Calculated properties

LAK on r²SCAN geometries gives an In atom (neighbours O at 2.15, 2.28, 2.29, 2.29 and 2.35 Å; H at 1.73 Å; nearest metal Ga at 3.16 Å; 1.73 Å from the defect) at interstitial H (charge -1; as H on metal; nearest metals In at 1.7 Å, Ga at 2.4 Å, Ga at 2.9 Å, In at 2.9 Å and In at 3.2 Å) in amorphous In-Ga-Zn-O (In:Ga:Zn = 3:1:1) (remark: such values missed their lab check, which had only other elements; a learned potential made the glass; usually not the lowest form at this charge) a C_Q(¹¹⁵In) of -323 MHz and a η (EFG) of 0.21.

HSE06 hybrid DFT predicts that C on Ga's site with added H near the interface of Al2O3 on GaN(0001) (5.9 Å into the GaN from interface 1, the Ga face, (0001), of GaN against Al2O3) (remark: one site in one model; a metastable level; the passivant doesn't stay bonded at the defect; this method missed its lab check) has an E(+2/+1) − EV, with EV of GaN of 2.23 eV and an E(+1/0) − EV, with EV of GaN of 2.15 eV.

HSE06 on r²SCAN+rVV10 geometries predicts that Y-doped wurtzite Al₀.₆₇Sc₀.₃₃N with Y on 16.7% of cation sites ((0001) film at +3% biaxial strain, one quasi-random Al24Sc16Y8N48 cell, uniform polarization reversal through the layered hexagonal structure) has a computed band-gap energy (at the transition state) of 2.10 eV.

transition-state theory on r²SCAN+rVV10 with PBEsol's prefactor predicts that In/Pt(111) (single adatom, B step, triangular microfacet) (remark: this method missed its lab check on barriers; the slab's magnetism may be an artefact; only a scale, as the barrier is under 3 kT) has an adatom jump rate per path on the terrace at 250 °C of 1e+11 s⁻¹ and an adatom jump rate per path on the terrace at 400 °C of 1.8e+11 s⁻¹.

LAK on r²SCAN geometries predicts that an In atom (bonded to 5 O at 2.04 to 2.14 Å) in amorphous In-Ga-Zn-O (In:Ga:Zn = 2:3:1) (defect-free, quenched sample 5) (remark: such values missed their lab check, which had only other elements; a learned potential made the glass) has a C_Q(¹¹⁵In) of 179 MHz.

rev-vdW-DF2 predicts that monolayer GaSe on a polar monolayer of CuBiP2Se6 (√3×√3 on 1×1 cells, rotated by 30°, the polar layer strained to fit, the polar layer's dipole towards GaSe, which lies on its side with the Cu) (remark: not checked against measurements) has an out-of-plane electrostatic potential difference Δφ, vacuum above minus below of 0.258 V.

r²SCAN+rVV10 gives the reaction Si-O + H2S → Si-SH + H-O of one molecule with one Si-O bond in amorphous SiOCN with 11 at.% H (Si₄₀O₄₀N₁₈C₁₀H₁₄ model) (at one 1.63 Å bond picked for a low transition state, with the attacked Si bonded to 4 O, and the leaving O to 2 Si at an angle of 156° to the bond, in the product) (remark: the glass is a bond-switching model) a QTAIM charge of the attacked Si center of 3.10 e, a partial charge (Bader) on the leaving O of -1.50 e, a q_Bader(S of the molecule) of -0.64 e and a q_Bader(transferred H) of 0.68 e.

r²SCAN+rVV10 gives the Coᵢ defect in rhombohedral Bi₂Te₃ in R3̄m a QTAIM charge of the Co atom with the defect in the +2 charge state of 0.46 e and a QTAIM charge of the Co atom with the defect in the +1 charge state of 0.42 e.